Computed values

MgPb2S2Se (Immm) by mBEEF => formation energy -0.80 eV per atom
NaBaYWO6 (F-43m) by DFT (PBEsol) => formation energy -2.80 eV per atom
Au7Mn (I4/mmm) by r2SCAN meta-GGA => formation energy -0.09 eV per atom
Au4BiCa4Sb3 (P-43m) by r2SCAN meta-GGA => formation energy -0.89 eV per atom
CaPRh (P-6m2) by DFT-LDA => formation energy -1.03 eV per atom
AgGaHg2S4 (I-42m) by r2SCAN+D3(BJ) => formation energy -0.47 eV per atom
Pb2S5SnZn2 (R3m) by DFT (PBEsol) => formation energy -0.49 eV per atom
InO8Sc3Sr2 (Cm) by r2SCAN+D3(BJ)-ATM (remark: doubtful: it includes the strain energy of another functional's geometry) => formation energy -3.31 eV per atom